TPSS gives Sr₂BiTaO₆ (No. 25) (fixed Ca₂BiTaO₆ cell) (remark: doubtful) a hole mass (harmonic mean over directions) of 1.125 m_e.

AM05 gives wurtzite BeSe (P63mc) a hole mass (harmonic mean over directions) of 0.443 m_e.

GGA-PBEsol predicts that CsScCl₄ (No. 137) ((001) plane strained biaxially by +2%) has a hole mass (harmonic mean over directions) of 2.132 m_e.

GGA-PBE predicts that MgCd₃Zn₄O₈ (No. 6) has a hole mass (harmonic mean over directions) of 0.350 m_e.

GGA-PBEsol predicts that an isolated sheet of Sn₃GeSSe₇ (biaxial in-plane strain ε = -1%) has a hole mass (harmonic mean over directions) of 0.339 m_e, an energy relative to the unstrained cell of 2.465 meV/atom and a mean in-plane stress, positive in tension of -0.917 N/m.

DFT-LDA predicts that Zn₂SSe (No. 156) ((0001) plane strained biaxially by +0.75%) has a hole mass (harmonic mean over directions) of 0.314 m_e, an energy relative to the unstrained cell of 0.947 meV/atom and a mean in-plane stress, positive in tension of 1.145 GPa.

PW91 gives Na₂HgO₂ (No. 139) (remark: doubtful) a hole mass (harmonic mean over directions) of 1.943 m_e.

GFN1-xTB (tight binding) gives GeC (No. 166) (at 3 GPa) (remark: doubtful: it relaxed to a cell whose proportions differ from the given one's by over 8%) a hole mass (harmonic mean over directions) of 0.841 m_e.

mBJ predicts that KNaH₄N₂ (No. 6) (at 1.5 GPa) (remark: doubtful) has a hole mass (harmonic mean over directions) of 2.268 m_e.

r²SCAN gives buetschliite (K₂CaC₂O₆) ((0001) plane strained biaxially by +1.5%) a hole mass (harmonic mean over directions) of 2.402 m_e, an energy relative to the unstrained cell of 2.408 meV/atom and a mean in-plane stress, positive in tension of 1.907 GPa.

vdW-DF-cx gives BaSrF₄ (No. 129) (remark: doubtful) a hole mass (harmonic mean over directions) of 3.572 m_e.

PW91 gives LuScSi₂S₇ (No. 5) (at 8 GPa) a hole mass (harmonic mean over directions) of 0.558 m_e.

GGA-PBEsol predicts that Rb2SiF6 (Fm-3m) (remark: doubtful) has a hole mass (harmonic mean over directions) of 8.389 m_e.

GGA-PBEsol predicts that TiOF₂ (No. 123) (at 4.5 GPa) has a hole mass (harmonic mean over directions) of 0.518 m_e.

DFT-LDA gives Mg₂SSe (No. 115) (remark: doubtful) a hole mass (harmonic mean over directions) of 0.581 m_e.

GGA-PBEsol predicts that InGaO₃ (No. 8) has a hole mass (harmonic mean over directions) of 1.880 m_e.

r²SCAN predicts that YIn2AlO6 (R3) (+1.6% uniaxial strain along [0001]) has a hole mass (harmonic mean over directions) of 2.317 m_e, an energy relative to the unstrained cell of 1.748 meV/atom and a uniaxial stress, positive in tension of 3.160 GPa.

GGA-PBE gives Tl₃AsSe₂S (No. 8) (+0.8% strain applied along the [001] axis) a hole mass (harmonic mean over directions) of 0.464 m_e, an energy relative to the unstrained cell of 0.099 meV/atom and a uniaxial stress, positive in tension of 0.130 GPa.

r²SCAN predicts that Mg₂SnSiO₆ (No. 146) ((0001)-plane biaxial strain: +3%, cell clamped out of plane) (remark: doubtful) has a hole mass (harmonic mean over directions) of 2.563 m_e.

r²SCAN predicts that brownmillerite Sr₂In₂O₅ (+1.6% strain applied along the [100] axis) (remark: doubtful) has a hole mass (harmonic mean over directions) of 0.729 m_e.

GGA-PBEsol predicts that GeSi₂O₆ (No. 5) ((001) plane strained biaxially by +1%) (remark: doubtful) has a hole mass (harmonic mean over directions) of 3.402 m_e.

DFT-LDA gives Li₂TaNbS₆ (No. 146) a hole mass (harmonic mean over directions) of 0.711 m_e.

GGA-PBEsol gives Cd₆S₅Se (No. 156) a hole mass (harmonic mean over directions) of 0.348 m_e, a shear modulus (Hill average) of 16.87 GPa, a Young's modulus (Hill average) of 46.23 GPa, an elastic constant C11 of 83.27 GPa and an elastic constant C12 of 50.64 GPa.

GGA-PBEsol gives Ga₅P₄As (No. 160) (+1.6% strain applied along the [11̄00] axis) a hole mass (harmonic mean over directions) of 0.188 m_e, an energy relative to the unstrained cell of 2.153 meV/atom and a uniaxial stress, positive in tension of 2.095 GPa.

GGA-PBE predicts that an isolated sheet of GaTe (fixed GaSe cell) (remark: doubtful) has a hole mass (harmonic mean over directions) of 0.175 m_e.

PBE+D3(BJ) predicts that Al₄TeSeS₂ (No. 160) has a hole mass (harmonic mean over directions) of 0.303 m_e.

PBE+D3(BJ) gives Hf2S3Se (P-3m1) a hole mass (harmonic mean over directions) of 0.307 m_e.

GLLB-SC predicts that Ti₂Pt₂GeSi (No. 160) ((112̄0)-plane biaxial strain: +2%, cell clamped out of plane) has a hole mass (harmonic mean over directions) of 0.656 m_e.

GGA-PBE predicts that ScInN2 (Cm) (-3.6% uniaxial strain along [100], other dimensions held) has a hole mass (harmonic mean over directions) of 0.948 m_e.

DFT-LDA gives SiGe (P21/m) (+2% biaxial strain in the (001) plane) a hole mass (harmonic mean over directions) of 0.148 m_e, an energy relative to the unstrained cell of 9.900 meV/atom and a mean in-plane stress, positive in tension of 3.743 GPa.

r²SCAN predicts that CdMnSe₂ (No. 8) (+0.75% strain applied along the [001] axis) (remark: doubtful) has a hole mass (harmonic mean over directions) of 0.452 m_e.

GGA-PBE predicts that an isolated sheet of In₂SeS (biaxial in-plane strain ε = -1.5%) (remark: doubtful) has a hole mass (harmonic mean over directions) of 4.183 m_e.